Computed values

| Crystal | System | Theory | Remark | Valence-band maximum (VBM) of the upper half-slab on the absolute vacuum scale [eV] | Lowest unoccupied eigenvalue of the upper half of the slab, aligned to the vacuum level [eV] |
|---|---|---|---|---|---|
| Si(111) surface with every top-layer Si capped by one OH, after 0.9 OH per nm² are exchanged for Cl | cell area 1.15 nm² | r2SCAN+rVV10 | this method missed its lab check on level shifts | -4.61 | -3.50 |
| initially bare 4H-SiC(11-20), after adsorbing 3.7 Cl per nm² | 1.07 nm² cell | HSE06//r2SCAN+rVV10 | r2SCAN+rVV10 missed its lab check on level shifts | -6.56 | -4.99 |